Calculated properties

- rhombohedral Ti3NbRu [R3m, No. 160]: LDA formation energy -0.30 eV/atom